DFT results

## imidazole adsorbed on amorphous SiO2 with 4.1 Si-CH3 per nm², coverage 0.69 per nm², intact
rev-vdW-DF2//r2SCAN+rVV10 results
remark: not checked against measurements; one small patch, and a learned potential made the glass
adsorption energy (negative if bound): -0.66 eV